Computed values

bare Rh(111), reaction MoO2Cl2 → MoOCl2* + O*, 0.99 nm² cell | r2SCAN+rVV10 (remark: this method missed its lab check on barriers; r2SCAN+rVV10's magnetism here may be an artefact) | activation barrier (from the adsorbed state): 0.67 eV | transition-state energy (relative to the separated reactants): -1.64 eV
OH/H2O-terminated GaN(0001), with OH on 3/4 and H2O on 1/4 of the topmost Ga atoms, reaction Ru(tmm)(CO)3 → Ru(tmm)(CO)2* + CO (Ru(tmm)(CO)3 = tricarbonyl(trimethylenemethane)ruthenium), simulation cell cross-section 1.05 nm² | r2SCAN+rVV10 (remark: this method missed its lab check on barriers; the polar slab has an unscreened field; the slab has a lower form) | activation barrier (from the adsorbed state): 1.71 eV | transition-state energy (relative to the separated reactants): 1.18 eV